First-principles data

* L21 AlRh2Mn, (110) face, film 4.2 angstroms in thickness: DFT (r2SCAN) work function 4.7 eV
* Cu2Ir3 (R-3m), (0001) face, film 10.7 angstroms in thickness: DFT (r2SCAN) γ_surf 2.4 J/m²